When one impact of a neutral 50 eV Ar atom on Si(100)-(2×1), with one Br on each dimer atom (incident along the normal, aimed at a point 0.1 Å from the highest atom, which is Br, on a line that passes 0.10 Å from Br 2.1 Å above the top and 0.70 Å from Si at the top, slab at 0 K, depths below the host's highest atom, negative above it) is calculated with r²SCAN molecular dynamics (remark: one trajectory, not a mean), the kinetic energy of the substrate at t = 0.8 fs is 0.00 eV, the kinetic energy of the substrate at t = 5 fs is 0.00 eV, the kinetic energy of the substrate at t = 9.2 fs is 0.00 eV, the kinetic energy of the substrate at t = 13.5 fs is 0.08 eV, the kinetic energy of the substrate at t = 19.5 fs is 8.85 eV and the kinetic energy of the substrate at t = 33.1 fs is 35.44 eV.